DFT results

monoclinic YScAlInN4 in #8 by rSCAN => hole mass (harmonic mean over directions) 0.682 m_e
PtGeO2 in P4mm by r2SCAN+rVV10 => hole mass (harmonic mean over directions) 1.210 m_e
monoclinic yttrium scandium tantalum oxide YScTa2O8 in #3 by DFT (r2SCAN) (remark: doubtful) => hole mass (harmonic mean over directions) 2.626 m_e
orthorhombic ordered Sn0.25Si0.75C in #38, [100] axis strained uniaxially by +1.6% by GFN1-xTB (tight binding) => hole mass (harmonic mean over directions) 0.822 m_e, energy relative to the unstrained cell 3.163 meV/atom, uniaxial stress, positive in tension 5.406 GPa
rhombohedral MgCdGeSiO6 in #146, biaxial ε_∥ = +3%, (0001) plane by mBJ => hole mass (harmonic mean over directions) 2.501 m_e
ZrSi5C6 in P3m1 by GLLB-SC => hole mass (harmonic mean over directions) 0.424 m_e
orthorhombic HfSi3O8 in #21 by DFT-PBEsol (remark: doubtful) => hole mass (harmonic mean over directions) 2.414 m_e
InF (indium(I) fluoride), free-standing 2D crystal by vdW-DF-cx => hole mass (harmonic mean over directions) 0.995 m_e
trigonal ordered InSe0.75S0.25 in #156 by PBE+D3(BJ) => hole mass (harmonic mean over directions) 0.152 m_e, shear modulus (Hill average) 14.42 GPa, Young's modulus (Hill average) 36.81 GPa, elastic constant C11 64.40 GPa, elastic constant C12 21.55 GPa
monoclinic In2AlBN4 in #8, same cell size and shape as Ga2AlBN4 by AM05 => hole mass (harmonic mean over directions) 1.138 m_e
monoclinic Mg2YPO6 in #9 by DFT-PBE (remark: doubtful) => hole mass (harmonic mean over directions) 4.654 m_e
rhombohedral GaP (gallium monophosphide) in #166, at 12 GPa by r2SCAN+D3(BJ) => hole mass (harmonic mean over directions) 0.254 m_e [lab value: GaP (F-43m) at ambient pressure: hole mass 0.67 m_e (300 K)]
tetragonal Ca2TiGeN4 in #82, (001) biaxial strain, ε_∥ = -3%, ε_⊥ = 0 by DFT-PBEsol (remark: doubtful) => hole mass (harmonic mean over directions) 2.149 m_e, energy relative to the unstrained cell 28.62 meV/atom
trigonal Ga2AlPAs2 in #156, biaxial ε_∥ = -1.5%, (11-20) plane by SCAN => hole mass (harmonic mean over directions) 0.176 m_e, energy relative to the unstrained cell 4.536 meV/atom, mean in-plane stress, positive in tension -2.619 GPa
rhombohedral YbGePCl in #160 by rev-vdW-DF2 (remark: 4f levels left out) => hole mass (harmonic mean over directions) 0.768 m_e
tetragonal HgCl (mercury monochloride) in #139 by rev-vdW-DF2 => hole mass (harmonic mean over directions) 1.174 m_e